With r2SCAN, we obtain for BaSr2GaO4F in I4/mcm a magnitude of C_Q(Sr) of 22.1 MHz, a highest zero-field quadrupole resonance frequency of the Sr nuclei of 3.56 MHz, a V_zz(Ga) of -5.07 ×10²¹ V/m², a quadrupole asymmetry parameter for gallium of 0.00, a magnitude of C_Q(Ga) of 21.0 MHz and a highest zero-field quadrupole resonance frequency of the Ga nuclei of 10.5 MHz.